Calculated properties

## CO₂ adsorbed on the clean InP(110) surface, adsorbed as the whole molecule, 0.68 per square nanometre
ωB97M-V//r²SCAN+rVV10 results
remark: the same calculation in r2SCAN+rVV10 missed its lab check
adsorption energy, negative when adsorption is favourable: -0.42 eV

## TiCpCl3 adsorbed on Si-terminated C54-TiSi2(111) precovered with 3.3 (Cp) per nm², periodic surface cell of 1.82 square nanometres
optB88-vdW//rev-vdW-DF2 results
remark: the same calculation in rev-vdW-DF2 missed its lab check on clean surfaces
surface binding energy of the adsorbate, Eb (negative if bound): -0.85 eV

## Si₂Cl₆ on Co/Si-terminated CoSi(100) with 2.6 preadsorbed CH₂CHCH₂ per nm², periodic surface cell of 1.17 square nanometres
r²SCAN+rVV10//rev-vdW-DF2 results
remark: the same calculation in rev-vdW-DF2 missed its lab check on clean surfaces; it may split as it lands; the slab's lower magnetic state isn't used
surface binding energy of the adsorbate, Eb (negative if bound): -1.61 eV

## SiMe3(NMe2) adsorbed on fluorinated bixbyite Y2O3(111), with 9.3 F per nm², adsorbed as the whole molecule, 0.52 per square nanometre
HSE06-D3//r²SCAN+rVV10 results
remark: not checked against measurements; one of several forms of this termination
adsorption energy, negative when adsorption is favourable: -1.07 eV

## Co(tmeda)Cl2 adsorbed on Si-terminated CoSi2(111) precovered with 8.1 Cl per nm², 1.49 nm² cell, tmeda: tetramethylethylenediamine
RPBE//rev-vdW-DF2 results
remark: the same calculation in rev-vdW-DF2 missed its lab check on clean surfaces; the surface itself rearranges
surface binding energy of the adsorbate, Eb (negative if bound): -0.13 eV

## HBr adsorbed on bare β-Si3N4(10-10), coverage 0.76 per nm², intact
ωB97M-V//r²SCAN+rVV10 results
remark: not checked against measurements; at best metastable, as a reacted form is lower in r2SCAN+rVV10
adsorption energy, negative when adsorption is favourable: -0.69 eV

## HCHO adsorbed on Ir(111) precovered with 2.9 PF3 per nm², 1.03 nm² cell
rev-vdW-DF2 results
remark: this method missed its lab check on clean surfaces
surface binding energy of the adsorbate, Eb (negative if bound): -1.07 eV

## (CH₃)₂NNH₂ adsorbate on Rh(111) with a preadsorbed Me-amd density of 2.5 nm⁻², 1.57 nm² cell, Me-amd: N,N'-dimethylacetamidinate
RPBE//rev-vdW-DF2 results
remark: the same calculation in rev-vdW-DF2 missed its lab check on clean surfaces
surface binding energy of the adsorbate, Eb (negative if bound): 1.06 eV

## Zr(NEtMe)4 adsorbed on Ge(100)-(2×1), with one H on each dimer atom, adsorbed as the whole molecule, 0.39 per square nanometre
ωB97M-V//r²SCAN+rVV10 results
remark: not checked against measurements
adsorption energy, negative when adsorption is favourable: -0.87 eV

## Hf(NMe2)4 adsorbed on Pt(111), with a quarter layer of O in fcc hollows (2×2), adsorbed as the whole molecule, 0.94 per square nanometre
r²SCAN+rVV10 results
remark: not checked against measurements; partly dissociated, with a bond stretched by over 18%; at best metastable, as a reacted form is lower in r2SCAN+rVV10; a bond of the surface opens
adsorption energy, negative when adsorption is favourable: -3.27 eV

## Au(111) with adsorbed PH₃ and no other surface species or termination layer, adsorbed as the whole molecule, 0.86 per square nanometre
RPBE results
remark: the same calculation in r2SCAN+rVV10 missed its lab check; the real surface's reconstruction is left out
adsorption energy, negative when adsorption is favourable: -0.29 eV

## SiMe3(NMe2) adsorbed on bare Si(111), with adatoms and rest atoms (2×2), adsorbed as the whole molecule, 0.65 per square nanometre
rev-vdW-DF2//r²SCAN+rVV10 results
remark: the same calculation in r2SCAN+rVV10 missed its lab check
adsorption energy, negative when adsorption is favourable: -1.39 eV

## HfCp(NMe2)3 adsorbed on aminated monoclinic HfO2(001), with 3.8 bridging NH2 and 3.8 bridging OH per nm², coverage 0.95 per nm², intact
r²SCAN+rVV10 results
remark: not checked against measurements; the surface is metastable, as it has a lower form
adsorption energy, negative when adsorption is favourable: -1.09 eV

## WOCl₃ on the Si-terminated tetragonal WSi₂(112) surface at an initial O coverage of 12.1 atoms/nm², periodic surface cell of 1.24 square nanometres
r²SCAN+rVV10//rev-vdW-DF2 results
remark: the same calculation in rev-vdW-DF2 missed its lab check on clean surfaces; the surface itself rearranges; the layer rearranges into a higher form than its reference, and a lower one may exist; an adsorbed state may be short-lived; may include a further rebuilding of the surface
surface binding energy of the adsorbate, Eb (negative if bound): -1.18 eV
coverage-induced change in adsorption energy from the clean surface (positive if weaker): 2.12 eV

## Si2H6 adsorbed on Ni-terminated δ-Ni2Si(100) (axes b < a < c) precovered with 2.9 PF3 per nm², 1.05 nm² cell
rev-vdW-DF2 results
remark: this method missed its lab check on clean surfaces; the layer rearranges into a higher form than its reference, and a lower one may exist; it may split as it lands
surface binding energy of the adsorbate, Eb (negative if bound): -2.73 eV
coverage-induced change in adsorption energy from the clean surface (positive if weaker): 0.27 eV

## O₃ on Ru(0001) precovered with C8H12 (1,5-cyclooctadiene) at 1.3 per nm², 1.59 nm² cell, cod: 1,5-cyclooctadiene
rev-vdW-DF2 results
remark: this method missed its lab check on clean surfaces; includes a transfer of charge that depends on the cell, and is probably overstated; an adsorbed state may be short-lived; only a state on top of the layer, and a chemisorbed one may have been missed; it may split as it lands
surface binding energy of the adsorbate, Eb (negative if bound): -0.99 eV

## Si₃H₈/TaSi₂(101̄2) (Si termination, N(CH₃)₂ precoverage 3.9 nm⁻²), periodic surface cell of 1.53 square nanometres
RPBE//rev-vdW-DF2 results
remark: the same calculation in rev-vdW-DF2 missed its lab check on clean surfaces; an adsorbed state may be short-lived; it may split as it lands
surface binding energy of the adsorbate, Eb (negative if bound): 0.40 eV

## Ni(tmeda)Cl2 adsorbed on Al/Ni-terminated NiAl(110) precovered with 11.0 H per nm², 1.64 nm² cell, tmeda: tetramethylethylenediamine
r²SCAN+rVV10//rev-vdW-DF2 results
remark: the same calculation in rev-vdW-DF2 missed its lab check on clean surfaces; may be bound too weakly, as this method favours another spin
surface binding energy of the adsorbate, Eb (negative if bound): -1.60 eV
coverage-induced change in adsorption energy from the clean surface (positive if weaker): -0.16 eV

## HNMe2 adsorbed on hydroxylated α-Al2O3(0001), with 5.1 terminal OH and 5.1 bridging OH per nm², adsorbed as the whole molecule, 0.73 per square nanometre
RPBE-D3//r²SCAN+rVV10 results
remark: not checked against measurements; at best metastable, as a reacted form is lower in r2SCAN+rVV10; a bond of the surface opens
adsorption energy, negative when adsorption is favourable: -1.21 eV

## W(CO)₆ on α-cristobalite SiO₂ (101) with 4.9 F per square nanometre, adsorbed as the whole molecule, 0.61 per square nanometre
r²SCAN+rVV10 results
remark: not checked against measurements
adsorption energy, negative when adsorption is favourable: -0.53 eV

## atomic I adsorbed on Al/Cu-terminated θ-CuAl2(101)
optB88-vdW//rev-vdW-DF2 results
remark: the same calculation in rev-vdW-DF2 missed its lab check
surface binding energy of the adsorbate, Eb (negative if bound): -2.86 eV
formation energy w.r.t. HI(g) + H₂(g): -1.78 eV

## MeOH adsorbed on AlN(10-10), with one F on each top Al and one H on each top N, adsorbed as the whole molecule, 1.08 per square nanometre
RPBE-D3//r²SCAN+rVV10 results
remark: not checked against measurements
adsorption energy, negative when adsorption is favourable: -0.68 eV

## SiHCl₃ adsorbed on silicon-terminated ZrSi₂(021) (lattice axes c < a < b)
optB88-vdW//rev-vdW-DF2 results
remark: the same calculation in rev-vdW-DF2 missed its lab check
surface binding energy of the adsorbate, Eb (negative if bound): -0.47 eV
ΔEf (vs. HCl(g), SiH₄(g), H₂(g)): -2.97 eV

## adsorbed CH₃Br on the Mo–Si-terminated t-MoSi₂(110) surface (t = tetragonal)
RPBE//rev-vdW-DF2 results
remark: the same calculation in rev-vdW-DF2 missed its lab check
surface binding energy of the adsorbate, Eb (negative if bound): -0.20 eV
ΔEf (vs. CH₄(g), HBr(g), H₂(g)): 0.64 eV